DFT results

Compound & Case & Method & Remark & O 1s binding energy shift without final-state effects, relative to the O average in the defect-free film [eV] & O 1s binding energy shift in the initial-state approximation, relative to the same atom without the defect [eV] \\
\hline
non-crystalline InGaZnO$_4$ & O atom (bonded to 1 In and 3 Zn; 3.30 Å from the defect) at an O vacancy holding one H (charge +1; as H on metal; the missing O was bonded to 1 In and 3 Zn; nearest metals Zn at 1.9 Å, Zn at 2.0 Å, In at 2.0 Å, Zn at 2.8 Å and Zn at 3.3 Å) & r²SCAN & not checked against measurements; a learned potential made the glass; includes a lasting rearrangement of the glass; without the cell's charged background, about 0.2 eV higher per unit of positive charge; with the core hole its sign may differ & 0.19 & 0.08 \\